| formula | symmetry | case | observed | theory | result |
|---|---|---|---|---|---|
| CuFeAsO4 | Pnma, #62 | - | - | r²SCAN | magnetization M 0.00 μB per atom |
| TiSi2O6 | C222, #21 | -2.25% isotropic strain within the (100) plane | - | HSEsol | calculated band gap 6.07 eV |
| GaBP2 | P-4m2, #115 | - | - | MACE-MPA-0 (machine-learned potential) | single-crystal elastic constant C44 68.04 GPa; isotropic Poisson ratio (VRH) 0.278; hardness (Vickers, empirical estimate) 7.589 GPa; polycrystalline longitudinal elastic wave velocity vl 6.558 km s⁻¹; S-wave velocity of the polycrystalline material 3.638 km s⁻¹; Debye temperature from elastic constants 483.1 K |
| AlB5N3As3 | Cm | - | - | PET-OMAD-S (machine-learned potential) | frequency of the lowest Γ-point optical mode (negative values denote imaginary frequencies) 176.8 cm⁻¹ |
| Pt2Ni2GeSi3 | Pm, #6 | -0.8% isotropic strain within the (010) plane | - | GGA-PBEsol | electronic density of states near the Fermi level (within about 0.2 eV) 0.268 states/eV per atom; energy relative to the unstrained structure 1.097 meV/atom; ⟨σ∥⟩ (tension positive) -1.730 GPa |
| RhCo | R-3m, #166 | - | - | GGA-PBE | magnetization M 1.09 μB per atom |
| Cu2InAlS4 | I-4, #82 | - | - | GGA-PBEsol | atomic volume 19.4 A^3/atom |
| TlSbO2 | P4mm, #99 | -0.75% isotropic strain within the (001) plane | - | HSE06@PBE | calculated band gap 1.66 eV |
| RuCuGa4 | Pmmm, #47 | - | - | LDA | ΔEf -0.15 eV atom⁻¹ |
| GST (Ge2Sb2Te5) | Cm, #8 | +3.6% isotropic strain within the (100) plane | unstrained Ge2Sb2Te5 (amorphous): optical gap = 0.7 eV (approximate) | HSE03 | calculated band gap 0.00 eV |
| PbSnCl4 | - | two-dimensional (2D) nanosheet, +2% uniaxial strain along the shortest lattice vector | - | GGA-PBE | a-axis lattice constant 4.425 Å; unit-cell parameter b 7.470 Å; average nearest-neighbor distance ⟨dNN⟩ 2.901 Å; z_max − z_min of the atomic positions 2.957 Å; shortest Sn–X distance (X in the first shell) 2.885 Å; maximum first-shell Sn–neighbour separation r_max 2.910 Å |
| gold (Au) | - | - | bulk modulus = 166 GPa (approximate) | GGA-PBE | bulk modulus K 167 GPa |